Formula; Symmetry; System; Theory; Remark; Result
tetragonal vanadium disilicide (VSi₂); I4/mmm, No. 139; -; DFT-LDA; -; DOS near EF (about ±0.4 eV) 0.432 states/eV per atom
hexagonal Au₃SrZn₂; P6/mmm, No. 191; Li(Zn) center, 25% Li-doped; PBEsol+D3(BJ); doubtful; DOS near EF (about ±0.4 eV) 0.363 states/eV per atom
cubic CaCu₃Ir₄O₁₂; Im3̄, No. 204; Au(Cu) center, 1 of 6 replaced; GGA-PBEsol; -; DOS near EF (about ±0.4 eV) 0.629 states/eV per atom
tetragonal CrHfPt₆; P4/mmm, No. 123; Nb(Hf) center, 1 of 4 replaced; DFT-LDA; -; "DOS near EF (about ±0.4 eV) 0.852 states/eV per atom; spin polarization ratio near the Fermi energy 57.11 %; net spin magnetic moment per cell 11.86 μ_B; largest local magnetic moment (spin contribution) 2.866 μ_B"
Y2RuNi; P4/mmm; Hf substituting for Y, 1 in 16; HSE06 hybrid DFT; -; DOS near EF (about ±0.4 eV) 0.362 states/eV per atom
tetragonal NbPd₁₂Sc₃; P4/mmm, No. 123; -; v2-sregTM; -; DOS near EF (about ±0.4 eV) 0.431 states/eV per atom
tetragonal CuHf₄Rh; P4/mmm, No. 123; V(Cu)× center, periodic cell with 24 atoms; HSE06 hybrid DFT; -; DOS near EF (about ±0.4 eV) 0.538 states/eV per atom
monoclinic MgN₆Ti₅; C2/m, No. 12; W(Ti) center (site 3 of 3), 1 of 15 replaced; r2SCAN+SOC; -; DOS near EF (about ±0.4 eV) 0.302 states/eV per atom
tetragonal AgSc₂Zr₂; I4/mmm, No. 139; V(Zr)× center, periodic cell with 25 atoms; HSE12s; -; DOS near EF (about ±0.4 eV) 0.975 states/eV per atom
orthorhombic Nb₅W₃; Cmmm, No. 65; -; HSE06 hybrid DFT; -; "DOS near EF (about ±0.4 eV) 0.775 states/eV per atom; ω_max(Γ) of the simulation cell 262.9 cm^-1"
tetragonal Ag₃Hf₂Pd; P4mm, No. 99; Au(Pd) center, 1 of 4 replaced; AM05; -; DOS near EF (about ±0.4 eV) 0.411 states/eV per atom
orthorhombic ordered BaAg₂Sb₀.₅As₁.₅; C222, No. 21; Pb(As) center (5-fold site), 1 of 9 replaced; DFT-LDA; -; DOS near EF (about ±0.4 eV) 0.344 states/eV per atom
hexagonal Sb₃Y₅; P6₃/mcm, No. 193; Lu(Y) center (15-fold site), 1 of 20 replaced; GGA-PBEsol; -; DOS near EF (about ±0.4 eV) 0.768 states/eV per atom
tetragonal Co₂Ti₂Y; I4/mmm, No. 139; Fe(Co) center, 1 of 10 replaced; r2SCAN+rVV10; -; DOS near EF (about ±0.4 eV) 0.808 states/eV per atom
tetragonal Al₈Hf₂Ir; P4/mmm, No. 123; -; r2SCAN meta-GGA; -; DOS near EF (about ±0.4 eV) 0.338 states/eV per atom
Sc4CS3; I4/mmm; -; vdW-DF2; -; DOS near EF (about ±0.4 eV) 0.384 states/eV per atom
tetragonal AgLa₅Mg₄; P4/mmm, No. 123; -; BEEF-vdW; -; DOS near EF (about ±0.4 eV) 1.115 states/eV per atom
hexagonal ordered HfAs₀.₅P₀.₅; P6₃/mmc, No. 194; V(As)× center, periodic cell with 32 atoms; r2SCAN meta-GGA; -; DOS near EF (about ±0.4 eV) 0.318 states/eV per atom
tetragonal AgCu₃Pt; I4mm, No. 107; -; GGA-PBEsol; -; DOS near EF (about ±0.4 eV) 0.424 states/eV per atom
Mo3B2; P4/mbm; -; r2SCAN+SOC; -; DOS near EF (about ±0.4 eV) 0.486 states/eV per atom
Mo4NiCuAl10; Pmmm; Sn substituting for Al (next to 6 Al, 2 Cu and 4 Mo), 1 in 20; r2SCAN+rVV10; -; DOS near EF (about ±0.4 eV) 0.368 states/eV per atom
Ni2InO4; I41/amd; -; r2SCAN-L; -; "DOS near EF (about ±0.4 eV) 0.372 states/eV per atom; spin polarization ratio near the Fermi energy 99.49 %; largest local magnetic moment (spin contribution) 1.232 μ_B"
orthorhombic Au₆CuLa₈Li; Fmm2, No. 42; -; GGA-PBEsol; -; "DOS near EF (about ±0.4 eV) 0.935 states/eV per atom; excess enthalpy over a mechanical mixture of Pmm2 La₄Au₃Cu and Pmm2 La₄Au₃Li -1.007 meV per atom"
trigonal Ge₂Pd₆Sb; P31m, No. 157; Ga(Sb) center, 1 of 6 replaced; r2SCAN meta-GGA; -; DOS near EF (about ±0.4 eV) 0.195 states/eV per atom
antiperovskite CFe₃Zn; -; Au(Zn) center, 1 of 8 replaced; r2SCAN meta-GGA; -; "DOS near EF (about ±0.4 eV) 0.774 states/eV per atom; spin polarization ratio near the Fermi energy -56.33 %; largest local magnetic moment (spin contribution) 2.524 μ_B"
triclinic Ag₂BiF₈Sr; P1̄, No. 2; Bi(Ag)× center, periodic cell with 36 atoms; HSE06 hybrid DFT; -; DOS near EF (about ±0.4 eV) 0.331 states/eV per atom
cubic HfMoRhZr; F4̄3m, No. 216; -; DFT-LDA; -; DOS near EF (about ±0.4 eV) 0.848 states/eV per atom
monoclinic Ge₄NiPdPt₆; Pm, No. 6; -; HSE06 hybrid DFT; -; "DOS near EF (about ±0.4 eV) 0.153 states/eV per atom; excess enthalpy over a mechanical mixture of Pmc21 PdPt₃Ge₂ and Pmc21 NiPt₃Ge₂ 2.696 meV per atom"
trigonal C₅Si₄W; P3m1, No. 156; -; GGA-PBEsol; -; DOS near EF (about ±0.4 eV) 0.203 states/eV per atom
L12 Co₃Ta; -; Be(Co) center, 16.7% Be-doped; WC; -; DOS near EF (about ±0.4 eV) 0.601 states/eV per atom
tetragonal ordered Mo₂.₅W₀.₅Si; P4̄m2, No. 115; -; r2SCAN meta-GGA; -; "DOS near EF (about ±0.4 eV) 0.452 states/eV per atom; Hill-averaged shear modulus GH 143.1 GPa; isotropic Young's modulus in the Voigt–Reuss–Hill (VRH) scheme 364.8 GPa; excess enthalpy over a mechanical mixture of Pm3̄n Mo₃Si and Pm3̄n W₃Si -1.191 meV per atom; Poisson's ratio (Hill) 0.275; polycrystalline P-wave velocity 6.714 km s⁻¹"
trigonal MoS₃TeV; P3m1, No. 156; I(Te) center (next to 3 Mo), 16.7% I-doped; DFT-LDA; -; "DOS near EF (about ±0.4 eV) 0.415 states/eV per atom; spin polarization ratio near the Fermi energy -23.14 %; net spin magnetic moment per cell 4.104 μ_B; largest local magnetic moment (spin contribution) 0.905 μ_B"